First-principles data

According to r2SCAN+D3(BJ), Sb6STe8 (Cm) has a direction-averaged hole mass mh (harmonic mean) of 0.173 m_e. At the PET-OMat-S (machine-learned potential) level, the neutral Au vacancy in BiAuCa (Cmc21) (24-site supercell, all Δμ = 0 relative to the elemental phases) shows a formation energy E_f of 0.69 eV. According to LDA, the Mg3Ba4(101) surface (I4/mmm) (12.5 Å thin film) has a work function φ of 1.41 eV. According to PBEsol, the marcasite-type OsTe2(100) surface (15.8 Å thin film) has a surface energy σ of 1.77 J/m². According to PET-OMat-S (machine-learned potential), a neutral Ag vacancy (site 3 of 3) in Ag6Zn6Sn (C2/m) (26-atom cell, from the pure elements) has a formation energy E_f of 0.63 eV. At the r²SCAN level, Sn2Ge6S4Te3Se (Cm) (remark: doubtful: it includes the strain energy of another functional's geometry) shows a heat of formation of -0.13 eV atom⁻¹. According to LDA, the neutral Al vacancy (next to 8 Al, 1 Ca and 5 Ni) in Al7Ni5Ca (Imm2) (26-atom supercell) has a mean density of states in a window of roughly ±0.4 eV centred on EF of 0.511 states/eV per atom. According to HSE06+D3, a nanosheet of GaInTe2 (P3m1) (2-layer-thick film) (remark: doubtful) has an electron affinity of 3.78 eV.